Calculated properties

ordered InAs0.25P0.75 (space group No. 215), interstitial Ta, atomically ordered alloy; DD-RSH-CAM; r_min(Ta–P), charge state q = +4 2.42 Å; r_min(Ta–P), charge state q = +2 2.40 Å; r_min(Ta–P), charge state q = +1 2.40 Å
zinc-blende AlP (space group No. 216), Ta substitutional on Al; hybrid DFT (HSE06); r_min(Ta–P), charge state q = +2 2.40 Å; displacement of Ta from the lattice site in charge state +2 0.06 Å; r_min(Ta–P), charge state q = +1 2.41 Å; displacement of Ta from the lattice site in charge state +1 0.06 Å; r_min(Ta–P), charge state q = 0 2.43 Å; displacement of Ta from the lattice site in charge state 0 0.01 Å